Computed values

| Crystal | Space group | Case | Theory | Remark | Result |
|---|---|---|---|---|---|
| BaYIn2 | #123 | (110) surface plane, d_slab = 11.0 Å | r2SCAN+SOC | - | work function Φ 3.05 eV |
| MgAg2Cu | #119 | neutral H interstitial (H_i), 36-atom simulation cell, with respect to the elemental phases | HSE06 | doubtful: it includes the strain energy of another functional's geometry | formation enthalpy 0.58 eV |
| PtNb2S4Se2 | C2/m | sheet, 1 layer | r2SCAN+D3(BJ) | - | cleavage energy Ecl 0.45 J/m2 |
| BaAuNiSn2 | #129 | (100) surface plane, d_slab = 9.4 Å | LDA | doubtful: it includes the strain energy of another functional's geometry | surface energy per unit area 0.91 J/m2 |
| Ba3SrPd4Te4 | #5 | - | MGGAC | doubtful | electron band mass 1.16 mₑ |
| YScGa | Pnma | (001) surface, 8.2 Å film | r2SCAN+SOC | - | work function Φ 2.81 eV |
| CsAuTe2Se | #15 | neutral Cs vacancy (V_Cs), 40-atom simulation cell, with respect to the elemental phases | HSE06 | doubtful: it includes the strain energy of another functional's geometry | formation enthalpy 3.21 eV |
| ScBr2I | #12 | isolated sheet, 2-layer | HSE06+D3 | - | computed E_gap 3.82 eV |